When Ir substituted at the Cu position in non-crystalline Cu50Ta50 (sample mean, one value per site) is calculated with PBEsol on r2SCAN geometries (remark: the same calculation in r2SCAN missed its lab check; a learned potential made the glass; only 2 sites gave a value; sites were chosen for an easy hop of the host's atom), the difference in vacancy-mediated diffusion activation energy from Cu self-diffusion, taken as barrier difference less vacancy binding energy is 0.11 eV. When Rh substituted at the Cu position in non-crystalline Cu50Zr50 (sample mean, one value per site) is calculated with PBEsol on r2SCAN geometries (remark: the same calculation in r2SCAN missed its lab check; a learned potential made the glass; some hops end in hardly any well; sites were chosen for an easy hop of the host's atom), the difference in vacancy-mediated diffusion activation energy from Cu self-diffusion, taken as barrier difference less vacancy binding energy is -0.10 eV.